Calculated properties

## Ge3SeTe2 (#156)
r²SCAN+rVV10 results
single-axis rms displacement u_rms (Ge, 0 K): 0.049 Å
single-axis rms displacement u_rms (Te, 0 K): 0.039 Å
single-axis rms displacement u_rms (Se, 0 K): 0.046 Å

## HgMg4S5 (#160)
DFT (r2SCAN) results
single-axis rms displacement u_rms (Mg, 0 K): 0.060 Å
single-axis rms displacement u_rms (Hg, 0 K): 0.048 Å
single-axis rms displacement u_rms (S, 0 K): 0.055 Å

## BaP2O6 (P212121)
DFT (r2SCAN) results
single-axis rms displacement u_rms (Ba, 0 K): 0.039 Å
single-axis rms displacement u_rms (P, 0 K): 0.043 Å
single-axis rms displacement u_rms (O, 0 K): 0.062 Å

## Al2GaP3 (#9)
DFT (r2SCAN) results
single-axis rms displacement u_rms (Ga, 0 K): 0.042 Å
single-axis rms displacement u_rms (Al, 0 K): 0.051 Å
single-axis rms displacement u_rms (P, 0 K): 0.047 Å